DFT results

At the ωB97M-V//ωB97X-D3(BJ) level, the gas-phase dissociation EtNH2⁺ → CH2NH2 + CH3⁺ (parent molecule: ethylamine) (remark: not checked against measurements) shows a dissociation energy at 0 K of 4.48 eV. At the ωB97M-V//ωB97X-D3(BJ) level, the NH2⁺ + As dissociation channel of gaseous As(NH2)⁺ (remark: not checked against measurements) shows a dissociation energy at 0 K of 6.31 eV. According to ωB97M-V//ωB97X-D3(BJ), the breakup of free ZnH(CF3)⁺ into the CF3⁺ fragment ion and its neutral partner ZnH (remark: not checked against measurements) has a dissociation energy at 0 K of 1.95 eV. At the ωB97M-V//ωB97X-D3(BJ) level, the gas-phase fragmentation [AlBr3(C2H4)]⁺ → [AlBr3]⁺ + C2H4 (remark: not checked against measurements) shows a dissociation energy at 0 K of 1.33 eV.